* Ga4P2AsSb (R3m): GFN1-xTB (tight binding) volume per atom 24.4 Å3/atom
* monoclinic lithium gallium aluminum oxide Li2GaAlO4 (No. 12), (010) biaxial strain, ε = -1.5%: HSE06@PBE calculated smallest valence-to-conduction band gap at the same k-point 6.928 eV
* ordered InTe0.5Se0.5, free-standing 2D crystal: WC calculated energy band gap 1.08 eV
* trigonal titanium molybdenum nitride TiMo2N3 (No. 164): PET-OMat-S (machine-learned potential) E_f -0.83 eV/atom